Task: estimate the LAK with a full core hole on r2SCAN geometries result for an O atom (neighbours Zn at 2.02 Å (which has 4 O), In at 2.07 Å (6 O), Zn at 2.10 Å (5 O), In at 2.12 Å (5 O)) in amorphous InGaZnO4 (cooled at 3 K/ps) (defect-free, quenched sample 6, 1 eV broadening, energy scale calibrated to ZnO's measured peak) (remark: not checked against measurements; a learned potential made the glass).
Answer: peak absorption cross section at the oxygen K edge (1st peak out of 3) 0.81 Mb, σ_peak (O K-edge, 2nd of 3 peaks) 0.54 Mb and photoabsorption cross-section σ at the 3rd of 3 O K-edge peaks 0.79 Mb